DFT results

[rev-vdW-DF2] MoH2Cp2 adsorbed on Mo(110) precovered with 11.4 O per nm², 1.75 nm² cell (remark: the layer has a lower arrangement that the search missed): shortest bond from adsorbate Mo to surface Mo = 2.65 Å, shortest bond from adsorbate C to surface Mo = 2.27 Å, shortest bond from adsorbate H to surface Mo = 1.90 Å, longest C-C bond length within the adsorbate = 1.50 Å, longest Mo-C bond length within the adsorbate = 2.40 Å, longest Mo-H bond length within the adsorbate = 1.87 Å